DFT results

1. a-InGaZnO₄ (cooling rate 270 K/ps), O atom (bonded to 2 Ga and 1 Zn; 2.08 Å from the defect) at interstitial H (charge -1; as a hydroxyl; nearest metals Zn at 2.5 Å, In at 2.7 Å, Ga at 2.9 Å, In at 3.0 Å and In at 3.0 Å): r2SCAN (remark: such values missed their lab check; a learned potential made the glass; it may ionize in a larger cell; metals trap two of the electrons, and in HSE06 such forms are almost never as stable as charge +1) quadrupole coupling C_Q of ¹⁷O 5.07 MHz, field-gradient asymmetry η 0.44